First-principles data

According to r2SCAN+rVV10, the reaction [C4H7O]* + HfCl4 → Cl* + [C4H7O]HfCl3* at a full inhibitor layer of butanal (bound by butanal → C4H7O* + ½ H2; 5.9 per nm²) on Mo (110), bare (1.54 nm² periodic slab model) (remark: an unconfirmed saddle) has a partial charge of the reacting Mo atom at the transition state from Bader analysis of 0.20 e, a partial charge of the reacting O atom at the transition state from Bader analysis of -1.18 e, a partial charge of the reacting Hf atom at the transition state from Bader analysis of 2.43 e and a partial charge of the reacting Cl atom at the transition state from Bader analysis of -0.65 e.